DFT results

Within r²SCAN, the CrB-type ScSi (100) surface (Cmcm) (thickness t = 5.9 Å) is found to have a mean NN distance of 2.555 Å, a film thickness t from the outermost nuclear positions of 4.082 Å and a shortest interatomic distance of 2.348 Å.

Within HISS, a (010) slab of CaPb<sub>2</sub>Te<sub>3</sub> (approx. thickness 10 Å, Sr instead of the outermost Ca) is found to have a calculated band gap of 1.62 eV.